First-principles data

ωB97M-V/SMD//B3LYP-D4 gives the aqueous cleavage of the Si-Si bond of SiH(OSiH3)(SiH3)-SiH3 (a cluster model of silicon's native oxide) by HF2⁻ with NH4⁺ (3 further explicit waters, etchant at 1 mol/L, its parts already together, associative path) (remark: this method missed its lab check; the change with temperature is unreliable; B3LYP-D4 and ωB97M-V disagree, so the saddle may be misplaced) a Gibbs energy barrier at 80 °C (largest rise from the reactants or any minimum reached first) of 90.0 kJ/mol and a log10 of the Eyring rate per bond in s⁻¹ (80 °C, 1 mol/L of preassociated etchant) of -0.4.
RPBE predicts that interfacial diffusion of Hf at the Rh(111)/α-Al2O3(0001) coincidence interface with Al termination (3:1 lattice match, 30° rotation, strains of -2.2% and -2.2% in Al2O3) (remark: the same calculation in r2SCAN missed its lab check; an idealized interface; the cell's two interfaces act on each other across the thin layer) has an energy of the substitutional Hf above the most stable state of Hf there of 0.00 eV and an energy of the pair of substitutional Hf and a vacancy on Rh sites above the most stable state of Hf there of 0.58 eV.
DD-PBE0 on r2SCAN geometries gives interstitial Rh in amorphous La2O3 (q = +1, E_F = E_g/2 above the VBM, average of the lowest-energy sites of all cells) (remark: not checked against measurements; a learned potential made the glass; the glass settled further in some cells) a solution energy (against a free Rh atom) of -3.88 eV.
r²SCAN predicts that layered hexagonal (held flat) Al0.67Sc0.33N with C on 4.17% of the anion sites and O on 4.17% of the anion sites (stress-free, one quasi-random Al32Sc16C2N44O2 cell) (remark: not checked against measurements) has an energy relative to the wurtzite phase of 96.4 meV per formula unit.